Simulation summary

| Compound | Space group | Case | Theory | Remark | Result |
|---|---|---|---|---|---|
| cubic-derived (Fm-3m) HfO<sub>2</sub> (111) film with 3 layers of metal ions and vacuum on both sides | - | bare, held to its symmetry | r2SCAN+rVV10 | not checked against measurements; keeps its phase only while its symmetry is held | vertical distance from cation layer 1 to cation layer 2, counted from the surface and averaged over the upper and lower faces 2.872 Å |
| gas-phase ion-pair formation e⁻ + Ni(MeCp)F → Ni(MeCp)⁺ + F⁻ + e⁻ | - | - | ωB97M-V//ωB97X-D3(BJ) | not checked against measurements; a ground state's spin is unsure | thermodynamic threshold energy at 0 K 8.56 eV |
| gaseous OsMe⁺ | - | quintet, cation of: methylosmium | ωB97X-D3(BJ) | - | interatomic distance d(Os-C) 2.002 Å |
| the gas-phase ligand exchange CuI + AlCl3 → CuCl + AlCl2I | - | - | collision-limit rate theory on r2SCAN-D4//ωB97X-D3(BJ) | not checked against measurements; no saddle was found, and the real rate may be far lower; the pair may be trapped as a complex | upper bound on log10(k<sub>∞</sub>/cm³ molecule⁻¹ s⁻¹) at 100 °C -16.8; upper bound on log10(k<sub>∞</sub>/cm³ molecule⁻¹ s⁻¹) at 200 °C -15.1; upper bound on log10(k<sub>∞</sub>/cm³ molecule⁻¹ s⁻¹) at 300 °C -14.0; upper bound on log10(k<sub>∞</sub>/cm³ molecule⁻¹ s⁻¹) at 400 °C -13.3 |
| gas-phase dissociative electron attachment e⁻ + Te(tBu) → Te⁻ + tBu | - | - | B2GP-PLYP-D3(BJ)//ωB97X-D3(BJ) | not checked against measurements | thermodynamic threshold energy at 0 K 0.15 eV |
| perovskite compound SrZrO<sub>3</sub> | - | (111) film at -2% biaxial strain, space group P21/c, pseudocubic axes a ≤ b ≤ c | r2SCAN+rVV10 | not checked against measurements | a-axis length 4.057 Å; cell parameter along the b axis 4.075 Å; length of lattice vector c 4.075 Å; formula-unit volume 67.31 Å3; mean angle subtended at a shared anion by adjacent octahedral cations 154.7 °; maximum deviation of the cell angles from 90° 1.6 ° |
| amorphous gallium zinc oxide with an atomic Ga:Zn ratio of 1:1 | - | Zn atom (bonded to 4 O and 1 H; to 4 O without the defect; 1.88 Å from the defect) at interstitial H (charge -1; as H on metal; nearest metals Zn at 1.7 Å, Zn at 1.9 Å, Zn at 2.3 Å, Zn at 2.8 Å and Zn at 3.0 Å) | r2SCAN meta-GGA | such values missed their lab check; a learned potential made the glass; usually not the lowest form at this charge; includes a lasting rearrangement of the glass | ⁶⁷Zn NMR quadrupolar coupling parameter C_Q -14.0 MHz; asymmetry parameter η of the electric field gradient tensor 0.83 |
| an isolated pair of neutral Rb and Y atoms | - | lowest electronic state found, spin-unrestricted | scalar-relativistic r2SCAN | - | N↑ − N↓ at 0.8 Å separation 0.00; N↑ − N↓ at 0.9 Å separation 2; N↑ − N↓ at 1 Å separation 0.00; N↑ − N↓ at 1.1 Å separation 0.00; N↑ − N↓ at 1.6 Å separation 2; N↑ − N↓ at 1.8 Å separation 2 |
| a shorted capacitor of polar (Pca21) Hf0.5Zr0.5O2 (001) between Ti-ended TiN(111) electrodes | - | 8 cation planes thick, ordered alloy, rock-salt TiN strained to fit the film, abrupt single-domain model, polarization counted from cubic fluorite, polarized from bottom to top, with one O vacancy between cation planes 5 and 6 from the bottom, on a site that is fourfold in the bulk, one per 79 Å², neutral cell, planes counted from the interface that the polarization points away from | r2SCAN+rVV10 | not checked against measurements; the film became distorted at an interface | defect-induced band shift in cation layer 1 with respect to the Fermi level -0.01 eV; defect-induced band shift in cation layer 2 with respect to the Fermi level -0.02 eV; defect-induced band shift in cation layer 3 with respect to the Fermi level -0.01 eV; defect-induced band shift in cation layer 4 with respect to the Fermi level -0.01 eV; defect-induced band shift in cation layer 5 with respect to the Fermi level 0.09 eV; defect-induced band shift in cation layer 6 with respect to the Fermi level 0.09 eV |
| gaseous AgCl(NH3)⁻ | - | doublet, in loosely held pieces, anion of: amminechlorosilver | ωB97X-D3(BJ) | - | q<sub>Hirshfeld</sub>(Ag) -0.33 e; q<sub>Hirshfeld</sub>(Cl) -0.57 e; Hirshfeld spin population on the Ag atom 0.90; Hirshfeld spin population on the Cl atom 0.07 |
| WF<sub>4</sub>_ads on tungsten (110) | - | - | r2SCAN+rVV10//rev-vdW-DF2 | the same calculation in rev-vdW-DF2 missed its lab check on binding energies | ΔG of adsorption at 200 °C and a pressure of 10 Pa, harmonic adsorbate model -3.48 eV; ΔG of adsorption at 300 °C and a pressure of 10 Pa, harmonic adsorbate model -3.20 eV; ΔG of adsorption at 400 °C and a pressure of 10 Pa, harmonic adsorbate model -2.93 eV |
| amorphous In-Ga-Zn oxide (In:Ga:Zn = 1:1:4) | - | O atom (bonded to 3 In and 1 Zn; 2.92 Å from the defect) at an O vacancy (charge 0; the missing O was bonded to 4 Zn; nearest metals Zn at 1.5 Å, Zn at 1.8 Å, Zn at 1.9 Å, Zn at 3.2 Å and Zn at 3.3 Å) | HSE06 on r2SCAN geometries | such values missed their lab check; a learned potential made the glass | oxygen-17 quadrupolar coupling C_Q 3.37 MHz |
| a-InGaZnO<sub>4</sub> (cooling rate 3 K/ps) | - | O atom (bonded to 1 Ga and 2 Zn; 3.83 Å from the defect) at an O vacancy holding two H (charge +2; as one H on metal and a hydroxyl; the missing O was bonded to 3 Ga; nearest metals Ga at 1.6 Å, Ga at 2.1 Å, Ga at 2.7 Å, Ga at 2.9 Å and In at 3.4 Å) | r2SCAN meta-GGA | not checked against measurements; a learned potential made the glass; includes a lasting rearrangement of the glass; without the cell's charged background, about 0.2 eV higher per unit of positive charge; with the core hole its sign may differ | initial-state O 1s core-level binding energy shift relative to the O average in the defect-free film -0.38 eV; ΔE<sub>B</sub>(O 1s, initial state) with respect to the same site in the defect-free cell -0.09 eV |
| rutile TiO<sub>2</sub> with 1 Ti replaced by Be and 2 by Sb in a supercell of 8 formula units | - | lowest arrangement found, stress-free, space group P1, the ideal rutile cell's axes a ≤ b | PBEsol on r2SCAN+rVV10 geometries | not checked against measurements; the rutile cell is partly reconstructed | mean Born dynamical charge of titanium in the a direction 5.17 e; mean Ti BEC along b 5.35 e; site-averaged BEC of Ti along c 6.31 e; mean Born dynamical charge of oxygen in the a direction -2.45 e; mean O BEC along b -2.52 e; site-averaged BEC of O along c -2.74 e |
| corundum (Al<sub>2</sub>O<sub>3</sub>) | - | pair made of an O vacancy and a Si-on-Al substitution, charge -2, spin 1/2, about C1 symmetry, nucleus: O with 3 Al at 1.78 to 1.85 Å, 2.37 Å from the atom with the most spin | PBEsol on HSE06 geometries | the sign means little, as η is near 1 | nuclear quadrupole coupling constant of ¹⁷O -2.06 MHz |
| oxygen vacancy near the a-Al<sub>2</sub>O<sub>3</sub>/a-InGa<sub>3</sub>Zn<sub>2</sub>O<sub>8</sub> interface | - | 4.2 Å into the amorphous Al2O3 from interface 1, at a site bonded to 4 Al | HSE06 hybrid DFT | one site in one model; one charge is only metastable; a lower structure may be missing; this method missed its lab check | thermodynamic charge-state transition energy (+2/0) measured from the valence band top of amorphous Al<sub>2</sub>O<sub>3</sub> 3.50 eV; E<sub>CBM</sub>(a-Al<sub>2</sub>O<sub>3</sub>) − ε(+2/0) 1.94 eV |
| NbSi<sub>2</sub>(10-12) slab with one P atom substituted at the Nb site 3.3 Å below its Si-terminated surface | - | P relaxes off the site | BEEF-vdW on rescaled rev-vdW-DF2 geometries | the same calculation in rev-vdW-DF2 missed its lab check on pure metals; metastable, as a structure with a displaced host atom lies lower; reference state: metastable, as a structure with a displaced host atom lies lower | E<sub>seg</sub> (vs. equivalent site 4.1 Å deep, negative when this site is preferred) -0.53 eV |
| Al5 W1 | P6<sub>3</sub>22 | W on Al's site paired with interstitial Al, lowest such form found | r2SCAN + dilute-defect thermodynamics with r2SCAN vibrations | not checked against measurements | base-10 logarithm of the equilibrium number of defects per lattice site at 400 °C in the stoichiometric compound -42.1; log10 c<sub>eq</sub> (per lattice site) at 400 °C, Al-rich by 0.2 at.% -48.9; log10 c<sub>eq</sub> (per lattice site) at 400 °C, W-rich by 0.2 at.% -34.1 |
| gas-phase reaction InMe2(nPr) → InMe2 + nPr | - | - | CCSD(T)//PBE0-D3(BJ) | not checked against measurements | bond dissociation enthalpy at 298 K 252.4 kJ mol⁻¹ |
| SiH2(NMe2)2 adsorbed on bare Ir(111) | - | coverage 0.98 per nm², reacted: split into SiC4H12N2 (on Ir) and 2 × H (on Ir), 2 Si-H bonds opened | rev-vdW-DF2 | the same calculation in r2SCAN+rVV10 missed its lab check; other products may be lower | reactive chemisorption energy, gas-phase reference (negative = exothermic) -3.71 eV |
| gas-phase dissociation IrMeCl⁻ (rearranged) → IrCl + CH3⁻ | - | - | ωB97M-V//ωB97X-D3(BJ) | not checked against measurements; unsure, as CCSD(T) disagrees; includes a large, rough spin-orbit shift; a ground state's spin is unsure | energy of dissociation at 0 K 4.78 eV |
| a-In–Ga–Zn–O with cation ratio In:Ga:Zn = 5:1:6 | - | O atom (neighbours In at 2.06 Å (which has 6 O), In at 2.07 Å (5 O), Zn at 2.25 Å (5 O), In at 2.27 Å (6 O)), defect-free, quenched sample 1 | HSE06 ΔSCF on r2SCAN geometries | not checked against measurements; a learned potential made the glass | O 1s BE shift vs. mean O BE of the defect-free film -0.46 eV |
| bare Ru(0001) as against amorphous SiO<sub>2</sub> with 4.1 × 10¹⁴ OH/cm² | - | initial uptake of tricarbonyl(trimethylenemethane)ruthenium after the inhibitor iodoethane (100 Pa; a full layer wherever it stays), precursor at 10 Pa | transition-state theory on optB88-vdW//r2SCAN+rVV10 (no better than guessing on published processes) | r2SCAN+rVV10 missed its lab check on sticking probabilities; first steps on ideal surfaces, not a film's selectivity; one patch of a glass that a learned potential made; the limits are for a further step that takes 1 s or no time; the reference surface relaxed to a lower form; the slab has a lower form; this approach missed its lab check on selectivity; uptake on Ru(0001) is rough | lower limit of log10 of the uptake-rate ratio Ru(0001)/SiO<sub>2</sub> at 250 °C -5.3; lower limit of log10 of the uptake-rate ratio Ru(0001)/SiO<sub>2</sub> at 350 °C -6.1; upper limit of the log10 uptake-rate ratio Ru(0001)/SiO<sub>2</sub> at 250 °C -3.1; upper limit of the log10 uptake-rate ratio Ru(0001)/SiO<sub>2</sub> at 350 °C 0.0 |
| monoclinic ZrO<sub>2</sub> | - | oxygen divacancy, charge +1, spin 1/2, on the O site with 4 Zr at a mean 2.21 Å and the O site with 3 Zr at a mean 2.09 Å, about C1 symmetry, nucleus: Zr with 7 O at 2.06 to 2.27 Å, 3.41 Å from the atom with the most spin | HSE06 hybrid DFT | - | N↑ − N↓ in the atom's Voronoi cell 0.005 electrons; s-projected spin magnetization within the atom's PAW sphere 0.001 electrons; d-orbital spin population in the atom's PAW sphere 0.003 electrons |
| Si | - | N–vacancy pair, in the lowest form on its migration path | r2SCAN meta-GGA | this method missed its lab check | relaxation volume in charge state 0 -32.7 Å3 |
| freestanding (001)-oriented ZrO<sub>2</sub> thin film 6 cation layers thick, cut from the ferroelectric orthorhombic Pca2_1 phase | - | polar axis c, 1×2 cell, with 2 × (OH⁻ added on the positive face and H⁺ added on the negative face), doped with 1 Ge for Zr per 53 Å² cell, dopants in the outermost cation layer at the polarization's negative face | one-shot HSE06 on r2SCAN+rVV10 orbitals and geometries | not checked against measurements; sensitive to the arrangement of H; the k-mesh can miss a band edge | ionization energy I at the face with positive polarization charge 7.52 eV; ionization potential of the negatively polarized surface 7.59 eV; depth of the conduction band minimum below the vacuum level of the positive polar face 2.22 eV; electron affinity (EA) on the face with negative polarisation charge 2.29 eV; theoretical VBM–CBM gap (counting any surface states) 5.30 eV |
| bare Ru(0001) | - | reaction HfCp(NMe2)3 → Hf(C5H5)(NMe2)2* + NMe2* (HfCp(NMe2)3 = (cyclopentadienyl)tris(dimethylamido)hafnium) at a full inhibitor layer of pivalic acid (bound by tBuCOOH → C5H9O2* + ½ H2; 3.8 per nm²), 1.57 nm² cell, gas at 10 Pa | transition-state theory on r2SCAN+rVV10 | not checked against measurements; from a constrained structure, not a true saddle; the inhibitors move aside, over an unknown barrier; with estimated vibrations | log10 of the prefactor of the reaction from the adsorbed state in s⁻¹ at 250 °C 8.4; log10 k<sub>fwd</sub> (k<sub>fwd</sub> in s⁻¹, adsorbed reactant) at 250 °C -38.9 |
| epitaxial Al<sub>0.25</sub>Ga<sub>0.75</sub>N on GaN(0001) with no misfit strain relaxation | - | mean line of the regular Ga atoms inside the Al0.25Ga0.75N in a stack | PBEsol on HSE06 geometries | one small model of the interface; the alloy is an ordered stand-in | std. dev. over atoms of the initial-state Ga 2p BE shift 0.02 eV |
| Si<sub>0.5</sub>Ge<sub>0.5</sub>(100)-p(2×2) (clean, asymmetric-dimer model) | - | surface Ge atom (bonded to Si and 2 Ge, and to Si of the adsorbate; 0.3 Å below the adsorbate-free surface's top heavy atom) beside reacted SiMe3Cl (split into C3H9Si (on Ge) and Cl (on Si)), coverage 0.82 per nm² | PBEsol ΔSCF on r2SCAN+rVV10 geometries | its lab check passed, but had no case like this; one random arrangement of the alloy; a 3p hole stands in for the 3d one; other products may be lower | E<sub>B</sub>(Ge 3d5/2) (adsorbate-free surface E<sub>vac</sub> = 0, calibrated to one experimental line) 33.87 eV; Ge 3d5/2 BE shift from the substrate signal -0.06 eV |
| gas-phase dissociation BH3(PMe3)⁺ → BH2(PMe3) + H⁺ | - | - | ωB97M-V//ωB97X-D3(BJ) | not checked against measurements | energy of dissociation at 0 K 8.70 eV |
| SiF<sub>2</sub>CH<sub>3</sub>* → CH<sub>3</sub>* + SiF<sub>2</sub>* on Si-terminated C54-TiSi<sub>2</sub>(111) | - | - | optB88-vdW//rev-vdW-DF2 | not checked against measurements | ΔE<sub>rxn</sub> (species adsorbed separately) 0.41 eV |
| a Si vacancy near the interface of Si3N4 on Si(001) | - | 1.1 Å into the Si from interface 2, at a site bonded to 2 N + 2 Si | HISS | one site in one model; one charge is only metastable; includes a wider rearrangement of the stack; not converged with the cell's size; the same calculation in HSE06 missed its lab check | +2/+1 trap level above the silicon valence band edge 2.18 eV; +1/0 trap level above the silicon valence band edge -0.35 eV |